CaNi2O4 (Pbcm) | r2SCAN+U | magnetic Curie temperature: 55 K | T$_{MF}$: 83 K | Θ$_{CW}$: 83 K | spin wave (SW) bandwidth W$_{SW}$: 88 meV | spin wave stiffness D: 77 meV Å² | micromagnetic exchange constant: 0.88 pJ/m
BaSr6Ca8 (R-3) | DFT (r2SCAN) | magnetization M: 0.00 μB per atom
BaBi15Ti12O48 (P1) | DFT (r2SCAN) | magnetization M: 0.00 μB per atom
NaZnVF6 (P-31c) | hybrid DFT (HSE06) | largest unsigned sphere-projected magnetic moment among vanadium sites: 1.56 μ_B
Ba8SbAs3Br4 (R-3m) | r2SCAN+rVV10 | average partial charge on barium by Bader partitioning: 1.36 e | average partial charge on antimony by Bader partitioning: -1.82 e | average partial charge on arsenic by Bader partitioning: -1.88 e | average partial charge on bromine by Bader partitioning: -0.86 e
C$_7$H$_{14}$ClN$_{10}$NdO$_6$ (P$\bar{1}$, #2) | r2SCAN+rVV10 | 2p-projected electron count per N site in the occupied bands: 3.4 | VBM-referenced center of mass of the occupied N 2p partial DOS: -4.77 eV | 1s-projected electron count per H site in the occupied bands: 0.6 | VBM-referenced center of mass of the occupied H 1s partial DOS: -6.17 eV | 3p-projected electron count per Cl site in the occupied bands: 5.6 | VBM-referenced center of mass of the occupied Cl 3p partial DOS: -1.53 eV
TaCuSn2 (P4/nmm) | DFT (r2SCAN) | ε′(633 nm): 12 | absorptive part ε$_2$ of the complex permittivity for 633 nm light: 28
Hf2TiNi3PdAs4 (Pm) | DFT (r2SCAN) | worst-axis ρ$_{0λ}$: 146 ×10⁻¹⁶ Ω m²